Calculations on a Li2 Mg1(100) slab (Cmcm, #63) (9.8 Å thick layer) with DFT-PBE yield an average nearest-neighbor distance of 2.860 Å, a slab thickness d between the centres of the outermost atoms of 7.364 Å and a shortest interatomic distance d_min of 2.794 Å.